formula & space group & system & theory & remark & formation energy E$_{f}$ [eV] \\
\hline
Pt$_{3}$Ru$_{5}$ & Pmm2 & $\mathrm{V_{Ru}}$[0] defect (site 4 of 5), platinum-rich, 32 atoms/cell & PBE & - & 1.67 \\
AlAgTe$_{2}$ & R$\bar{3}$m & $\mathrm{V_{Te}}$[0] defect, relative to the pure elements, supercell of 28 atoms & PBEsol & - & 0.94 \\
MgSiO$_{3}$ & R3c & $\mathrm{V_{Si}}$[0] defect, relative to the pure elements, supercell of 40 atoms & PBEsol & - & 13.56 \\
NbTaO$_{5}$ & P2$_{1}$/m & $\mathrm{Nb_{i}}$[0] defect, relative to the pure elements, supercell of 28 atoms & r2SCAN & doubtful: it includes the strain energy of another functional's geometry & 1.53 \\